Simulation summary

- MgZn2S3 (Cc), (13-3) surface: r²SCAN+rVV10 E_surf 0.71 J/m^2
- stannite Cu2CdGeTe4(001) surface: DFT-r2SCAN E_surf 0.32 J/m^2
- CoCrTeO6 (P21212): r²SCAN+U+rVV10 crystallographic density D_x 5.01 g/cm^3, energy above the convex hull of competing phases 144 meV/atom
- Ti6O7 (P-1), Va_O^0 center, O-rich: DFT-r2SCAN defect formation energy 5.09 eV
- Nd2MgZrO6 (P21/c): DFT-HSE06 (remark: 4f levels left out) theoretical electronic band gap 5.91 eV
- cubic Laves phase HfCr2, no spin: DFT-r2SCAN K_0 202 GPa
- Li2CdSnS4 (Pmn21), (010) surface: HSE06, as a correction to r²SCAN+rVV10 HSE06 depth of the valence band maximum below the vacuum level 6.72 eV, E_vac − E_C (HSE06) 3.63 eV
- Hf2TaSi2 (P4/mbm), (221) surface: DFT-r2SCAN workfunction 4.06 eV
- CuHg2AlS4 (I-4), Va_S^0 center, S-rich: DFT-HSE06 defect formation energy 2.21 eV
- NbRhP (Pnma): r²SCAN+rVV10 Wulff shape elongation 1.06, flatness of the equilibrium crystal shape 1.02, fraction of the Wulff shape covered by the predominant {hkl} family 36 %, Wulff-shape surface energy Σγ_hkl A_hkl/ΣA_hkl 2.221 J/m^2, energy of formation of a 5 nm nanocrystal -0.743 eV/atom, equilibrium morphology sphericity 0.94
- Bi24WSb7Te48 (Cm): DFT-HSE06 theoretical electronic band gap 0.78 eV
- SrCdGeS4 (Ama2): r²SCAN+U, at the ground state's structure Ce(III) 5d level depth below E_C (est.) 0.37 eV
- BiNb3Te3 (P63/m): r²SCAN+rVV10 K_0 68 GPa
- MnNi3Ge2 (P21/m): DFT-r2SCAN K_0 143 GPa
- Gd2Al3(111) surface (Fdd2): DFT-r2SCAN E_surf 1.25 J/m^2
- Ca3Ni2Ga9(130) surface (Immm), no spin: r²SCAN+rVV10 E_surf 1.19 J/m^2
- HfNi3Si2 (C2/m), (11-3) surface: DFT-r2SCAN (remark: on (11−3), S nearest to Hf, H to Ni) H2S dissociation barrier relative to the adsorbed molecule at the r2SCAN level 0.11 eV, energy of the H2S dissociation transition state with the r2SCAN functional -0.87 eV
- YSi3 (I4/mmm): DFT-PBEsol average volume per atom 17.1 A^3/atom
- TiMo7S16 (Cm): r²SCAN+D4 crystallographic density D_x 4.72 g/cm^3, energy above the convex hull of competing phases 45 meV/atom
- Ge2IrSi21O48 (C2): DFT-r2SCAN K_0 42 GPa
- Ti3InO (Cmcm): DFT-r2SCAN net spin moment 0.00 μ_B/atom
- OsZn15Sn16As24N8(011) surface (P1): DFT-r2SCAN (remark: may be polar) E_surf 0.67 J/m^2
- Ir3Sn4 (Pnma): DFT-PBEsol G 56 GPa, modulus of elasticity 149 GPa
- Cu3Ni4ZrO12 (Im-3): DFT-r2SCAN E_form -1.29 eV/atom